Computed values

With r2SCAN+rVV10, we obtain for P6/mmm LaGa2(10-12) on I-42m Cu2ZnSiTe4(001) a shortest interfacial contact distance of 2.37 Å and a potential step due to the interface dipole of -1.57 eV.
With r2SCAN+rVV10 with HSE06 band edges, we obtain for ferroelectric orthorhombic HfO₂(100) contacted by fcc Pb(100) (remark: this method failed a lab check: a barrier's change between two metals on one substrate) an n-type Schottky barrier of 1.73 eV and a p-type Schottky barrier of 4.31 eV.
With r2SCAN+rVV10 with HSE06 band edges, we obtain for R-3m RbTmS2(10-11) on Fd-3m Si(100) (remark: 4f levels left out) a VBO (RbTmS₂ relative to Si) of -1.73 eV and a CBO (RbTmS₂ relative to Si) of 0.336 eV.
Calculations on a fcc Pd(110)/orthorhombic GeSe(001) junction, coincidence cell 3 with r2SCAN+rVV10 (remark: this method failed a lab check: work of separation) yield a work of interfacial separation of 2.85 J/m2.
Calculations on monolayer ZrS2 on Bi(01-12) with r2SCAN+rVV10 with HSE06 band edges (remark: this method failed a lab check: a barrier's change between two contacts, against spectra) yield an n-type Schottky barrier of 0.287 eV and a p-type Schottky barrier of 1.70 eV.
Calculations on the Ruddlesden-Popper Ba₂ZrS₄(001)/trigonal SiO₂(011̄1) interface with r2SCAN+rVV10 with HSE06 band edges yield a VBO (Ba₂ZrS₄ relative to SiO₂) of 1.85 eV and a CBO (Ba₂ZrS₄ relative to SiO₂) of -4.65 eV.
Calculations on YOI on Bi2Te2S with r2SCAN+rVV10 with HSE06 band edges (remark: this method failed a lab check: barrier for holes) yield a VBO (Bi₂Te₂S relative to YOI) of 1.23 eV.
With r2SCAN, we obtain for rhombohedral Y₃ScO₆ (space group R3̄) a net magnetic moment μ of 0.0 μ_B/atom.
With r2SCAN+rVV10, we obtain for a fluorite CaF₂(110)/orthorhombic Sr₂PdO₃(001) junction a work of interfacial separation of 1.40 J/m2, a shortest interfacial contact distance of 2.31 Å and a potential step due to the interface dipole of 0.424 eV.
Calculations on a tetragonal MoSi₂(001)/thortveitite-type In₂Si₂O₇(110) junction, coincidence cell 2 with r2SCAN+rVV10 yield a shortest interfacial contact distance of 1.71 Å and a potential step due to the interface dipole of 0.316 eV.
With r2SCAN+rVV10 with HSE06 band edges, we obtain for P63/mmc Dy(10-10) on Ia-3 Gd2O3(110) (remark: this method failed a lab check: a barrier's change between two metals on one substrate; 4f levels left out) an n-type Schottky barrier of 0.923 eV and a p-type Schottky barrier of 4.47 eV.
With r2SCAN+rVV10 with HSE06 band edges, we obtain for the cubic Cs₂TeCl₆(110)/cubic ZnS(110) interface a VBO (Cs₂TeCl₆ relative to ZnS) of -1.24 eV and a CBO (Cs₂TeCl₆ relative to ZnS) of -1.45 eV.
With r2SCAN+rVV10 with HSE06 band edges, we obtain for the orthorhombic MoO₃(100)/tetragonal CuInSe₂(110) interface a VBO (MoO₃ relative to CuInSe₂) of -2.70 eV and a CBO (MoO₃ relative to CuInSe₂) of -0.243 eV.
Calculations on orthorhombic InS(100) contacted by orthorhombic RuB₂(110) with r2SCAN+rVV10 with HSE06 band edges (remark: this method failed a lab check: a barrier's change between two metals on one substrate) yield an n-type Schottky barrier of -0.0886 eV and a p-type Schottky barrier of 1.98 eV.
With r2SCAN+rVV10 with HSE06 band edges, we obtain for the chalcopyrite CuInTe₂(110)/cubic PbS(110) interface a VBO (CuInTe₂ relative to PbS) of 0.162 eV and a CBO (CuInTe₂ relative to PbS) of 0.549 eV.
With r2SCAN+rVV10, we obtain for a bcc Li(100)/cubic TaC(100) junction a work of interfacial separation of 1.72 J/m2, a shortest interfacial contact distance of 2.05 Å and a work function difference (Li minus TaC) of -0.531 eV.